Simulation summary

melt-quenched amorphous InGaZnO$_4$ (quench rate 3 K/ps), In atom (bonded to 5 O; 3.98 Å from the defect) at an O vacancy (charge 0; the missing O was bonded to 2 In, 1 Ga and 1 Zn; nearest metals Zn at 1.5 Å, In at 1.9 Å, Ga at 2.1 Å, In at 3.0 Å and Ga at 3.6 Å)
functional: r2SCAN meta-GGA
remark: such values missed their lab check, which had only other elements; a learned potential made the glass; includes a lasting rearrangement of the glass
quadrupole coupling C_Q of ¹¹⁵In: 338 MHz
field-gradient asymmetry η: 0.32